Simulation summary

compound & symmetry & system & theory & remark & magnetic moment [μB/atom] \\
\hline
CoTi & Pm-3m & - & PBEsol & doubtful & 0.30 \\
rutile VO2 & P42/mnm & (100) surface, 11.5 Å film & r2SCAN & - & 0.33 \\
NiCoFe$_{2}$ & P4/mmm & - & PBE & - & 1.91 \\
CoFeMn$_{2}$V$_{2}$Ti$_{2}$ & P4mm & - & r2SCAN & - & 0.12 \\